Simulation summary

Ni<sub>2</sub>PtPd (I4/mmm, No. 139); r2SCAN+rVV10; magnetic moment per atom 0.62 μB per atom
FeNbAs<sub>2</sub>Cl<sub>2</sub> (P-6m2, No. 187), collinear AFM, moments changing sign from one (0001) plane to the next; GGA-PBEsol; magnetic moment per atom 0.00 μB per atom
LaGdV<sub>2</sub>O<sub>6</sub> (P4/mmm, No. 123); vdW-DF-cx+U (remark: not the ground state; doubtful); magnetic moment per atom 0.93 μB per atom
RhCo<sub>3</sub>O<sub>6</sub> (Pc, No. 7); r²SCAN; magnetic moment per atom 0.60 μB per atom
CuMnZr<sub>2</sub>F<sub>11</sub> (C2/m, No. 12); r²SCAN; magnetic moment per atom 0.33 μB per atom
Ba3Ru2MnO9 (P63/mmc); r²SCAN; magnetic moment per atom 0.00 μB per atom
KNaVF<sub>6</sub> (F-43m, No. 216), ε<sub>biax</sub> = +2% in the (001) plane; rSCAN; magnetic moment per atom 0.11 μB per atom
CsTiTeSe (Pmm2, No. 25); DFT-LDA; magnetic moment per atom 0.25 μB per atom
V<sub>3</sub>Mn<sub>3</sub>Sn<sub>2</sub> (P-6m2, No. 187); revPBE; magnetic moment per atom 0.48 μB per atom
hexagonal CrTe; HSE (remark: not the ground state); magnetic moment per atom 0.00 μB per atom [expt.: saturation moment per atom 1.2 μB (hexagonal pyrrhotite structure, 0 K)]
MoCr<sub>2</sub>Pb<sub>6</sub> (C222, No. 21); GGA-PBEsol (remark: not the ground state; doubtful); magnetic moment per atom 0.72 μB per atom
ScCoPd (Imma); GGA-PBE; magnetic moment per atom 0.33 μB per atom